{"formula": "AuRb2I", "sg": "Fm-3m", "xc": "HSE06", "calculated E_gap [eV]": 3.33}